DFT results

At the HSE06 on r²SCAN geometries level, an O atom (bonded to 2 In, 1 Ga and 1 Zn; 3.20 Å from the defect) at an O vacancy (charge 0; the missing O was bonded to 1 In, 1 Ga and 1 Zn; nearest metals Ga at 1.5 Å, Zn at 1.7 Å, In at 2.1 Å, Ga at 2.8 Å and Ga at 3.3 Å) in amorphous InGaZnO4 with a low mass density of 5.53 g cm⁻³ (remark: such values missed their lab check; a learned potential made the glass) shows a ¹⁷O quadrupolar coupling constant C_Q of -2.01 MHz.